First-principles data

MACE-MPA-0+D3(BJ) (machine-learned potential) predicts that SrLaAsS [#160] has a shear modulus (Hill average) of 35.92 GPa, a Young's modulus (Hill average) of 89.09 GPa, an elastic constant C11 of 103.9 GPa, an elastic constant C12 of 30.38 GPa, an elastic constant C13 of 40.21 GPa and an elastic constant C33 of 85.03 GPa. PET-MAD-S 1.6+D3(BJ) (machine-learned potential) gives Cu4Al4Te3SeS4 [P1] a shear modulus (Hill average) of 29.76 GPa, a Young's modulus (Hill average) of 78.19 GPa, a highest zone-centre vibration of the computed cell of 424.2 cm⁻¹, an energy of mixing from CuAlSeS and CuAlTeS in the P-4 structure of 3.637 meV/atom, a Poisson's ratio (Hill average) of 0.313 and a longitudinal speed of sound in a polycrystal of 4.880 km/s. SevenNet-0 (machine-learned potential) gives Ca8PtIn2 [C2/m] a shear modulus (Hill average) of 8.79 GPa, a Young's modulus (Hill average) of 23.52 GPa, a Poisson's ratio (Hill average) of 0.338, a longitudinal speed of sound in a polycrystal of 3.192 km/s, a transverse speed of sound in a polycrystal of 1.579 km/s and an elastic Debye temperature of 166.4 K. SevenNet-0 (machine-learned potential) gives Ti3Mo2Ni [P4/mmm] a shear modulus (Hill average) of 20.21 GPa, a Young's modulus (Hill average) of 58.43 GPa, an elastic constant C11 of 238.2 GPa, an elastic constant C12 of 159.0 GPa, an elastic constant C13 of 151.8 GPa and an elastic constant C33 of 215.3 GPa. PBEsol gives Ba3Hg2P4 [#12] a shear modulus (Hill average) of 28.39 GPa, a Young's modulus (Hill average) of 71.77 GPa, a highest zone-centre vibration of the computed cell of 414.9 cm⁻¹, a Poisson's ratio (Hill average) of 0.264, a longitudinal speed of sound in a polycrystal of 3.701 km/s and a transverse speed of sound in a polycrystal of 2.096 km/s. PET-OMAD-S (machine-learned potential) gives BaZnInGa2 [Imm2] a shear modulus (Hill average) of 29.16 GPa, a Young's modulus (Hill average) of 72.53 GPa, a Poisson's ratio (Hill average) of 0.244, a longitudinal speed of sound in a polycrystal of 3.611 km/s, a transverse speed of sound in a polycrystal of 2.102 km/s and an elastic Debye temperature of 244.1 K. EAM (force field) gives CoNiCuAl2 [#156] a shear modulus (Hill average) of 21.00 GPa, a Young's modulus (Hill average) of 59.02 GPa, an elastic constant C11 of 131.6 GPa, an elastic constant C12 of 104.8 GPa, an elastic constant C13 of 71.47 GPa and an elastic constant C33 of 175.5 GPa. SevenNet-0 (machine-learned potential) predicts that CsRb3Cd4O2Se4 [#1] has a shear modulus (Hill average) of 9.71 GPa, a Young's modulus (Hill average) of 25.06 GPa, a highest zone-centre vibration of the computed cell of 476.6 cm⁻¹, an energy of mixing from Cs2Cd2OSe2 and Rb2Cd2OSe2 in the C2/m structure of 1.591 meV/atom, a Poisson's ratio (Hill average) of 0.290 and a longitudinal speed of sound in a polycrystal of 2.629 km/s.